Crystal	Space group	Case	observed	Method	Result
orthorhombic perovskite sodium tantalate	Pnma, no. 62	-	density = 7.127 g/cm³ (single crystal)	r2SCAN	volumetric mass density 7.15 g/cc; formation energy ΔE_cp relative to the most competing phases -56 meV per atom; cohesive energy E_c 6.41 eV per atom
NdBrF2	P2_1/m, no. 11	-	-	r2SCAN+rVV10	volumetric mass density 5.88 g/cc; formation energy ΔE_cp relative to the most competing phases 30 meV per atom
ordered ZnTe0.5S0.5	I-42d, no. 122	-	-	r2SCAN	volumetric mass density 5.09 g/cc; formation energy ΔE_cp relative to the most competing phases 39 meV per atom; cohesive energy E_c 2.78 eV per atom
La2MgSb4	P-4m2	-	-	vdW-DF-cx	volumetric mass density 6.26 g/cc; formation energy ΔE_cp relative to the most competing phases 36 meV per atom; density of states at the Fermi energy 0.32 per eV per atom
CaV2O4	P21/c	-	-	r2SCAN+U	volumetric mass density 4.61 g/cc; formation energy ΔE_cp relative to the most competing phases -72 meV per atom
Th4Co3Sb8	P-42m	-	-	r2SCAN+rVV10	volumetric mass density 9.38 g/cc; formation energy ΔE_cp relative to the most competing phases 21 meV per atom; cohesive energy E_c 4.91 eV per atom; density of states at the Fermi energy 0.40 per eV per atom
wurtz-stannite Cu2HgSiS4	-	-	density = 5.218 g/cm³ (wurtz-stannite, 300 K, X-ray)	r2SCAN+rVV10	volumetric mass density 5.30 g/cc; formation energy ΔE_cp relative to the most competing phases -5 meV per atom; cohesive energy E_c 3.76 eV per atom
Mg2NF	I4_1/amd, no. 141	-	density = 3.07 g/cm³ (tetragonal, X-ray density, powder X-ray diffraction)	optB86b-vdW	volumetric mass density 3.06 g/cc; formation energy ΔE_cp relative to the most competing phases 1 meV per atom
Li2CuCoO4	Imma, no. 74	-	-	r2SCAN	volumetric mass density 5.06 g/cc; formation energy ΔE_cp relative to the most competing phases 7 meV per atom; cohesive energy E_c 4.38 eV per atom
calcite calcium carbonate	-	-	density = 2.7 g/cm³ (298 K), cohesive energy = 2849.3 kJ/mol (298 K, standard enthalpy of atomisation)	r2SCAN	volumetric mass density 2.71 g/cc; formation energy ΔE_cp relative to the most competing phases -223 meV per atom; cohesive energy E_c 6.08 eV per atom
SnGe2O6	C2/c, no. 15	without spin polarization	-	r2SCAN	volumetric mass density 5.00 g/cc; cohesive energy E_c 4.88 eV per atom
ZnMnTi2O6	R3	-	-	r2SCAN+U	volumetric mass density 4.88 g/cc; formation energy ΔE_cp relative to the most competing phases 9 meV per atom
AgCrSnSe2S2	Imm2, no. 44	-	-	r2SCAN	volumetric mass density 5.34 g/cc; formation energy ΔE_cp relative to the most competing phases 12 meV per atom; cohesive energy E_c 3.54 eV per atom
ThTc2Al10	Cmcm	-	-	r2SCAN	volumetric mass density 5.34 g/cc; formation energy ΔE_cp relative to the most competing phases -22 meV per atom; cohesive energy E_c 4.64 eV per atom; density of states at the Fermi energy 0.44 per eV per atom
ordered InSe0.75S0.25	P6_3mc, no. 186	-	-	r2SCAN+rVV10	volumetric mass density 5.27 g/cc; formation energy ΔE_cp relative to the most competing phases 8 meV per atom; cohesive energy E_c 3.38 eV per atom
Ti4Co3	R-3, no. 148	-	-	r2SCAN	volumetric mass density 6.33 g/cc; formation energy ΔE_cp relative to the most competing phases 70 meV per atom; cohesive energy E_c 4.98 eV per atom; density of states at the Fermi energy 0.72 per eV per atom
ordered Hg0.5Cd0.5Te0.5Se0.5	I2_12_12_1, no. 24	-	-	r2SCAN+rVV10	volumetric mass density 6.84 g/cc; formation energy ΔE_cp relative to the most competing phases 46 meV per atom; cohesive energy E_c 2.22 eV per atom
NiSnO3	R-3	-	-	r2SCAN	volumetric mass density 6.75 g/cc; formation energy ΔE_cp relative to the most competing phases 62 meV per atom; cohesive energy E_c 4.81 eV per atom
AgNbS2	P63mc	-	-	r2SCAN+rVV10	volumetric mass density 6.09 g/cc; formation energy ΔE_cp relative to the most competing phases 44 meV per atom; cohesive energy E_c 4.93 eV per atom
AuCu3-type NpPd3	-	-	-	r2SCAN	volumetric mass density 13.15 g/cc; formation energy ΔE_cp relative to the most competing phases 9 meV per atom; cohesive energy E_c 4.89 eV per atom; density of states at the Fermi energy 0.41 per eV per atom
half-Heusler ScNiSb	-	-	-	r2SCAN	volumetric mass density 6.67 g/cc; formation energy ΔE_cp relative to the most competing phases -238 meV per atom; cohesive energy E_c 4.71 eV per atom
osmium ditelluride	Pnnm, no. 58	-	-	r2SCAN	volumetric mass density 10.61 g/cc; formation energy ΔE_cp relative to the most competing phases -146 meV per atom; cohesive energy E_c 4.37 eV per atom
Sm4PdO7	P-1, no. 2	-	-	r2SCAN	volumetric mass density 7.91 g/cc; formation energy ΔE_cp relative to the most competing phases 6 meV per atom
ordered Mg0.2Cd0.8Te	I-4m2, no. 119	-	-	r2SCAN+rVV10	volumetric mass density 5.37 g/cc; formation energy ΔE_cp relative to the most competing phases 1 meV per atom; cohesive energy E_c 2.58 eV per atom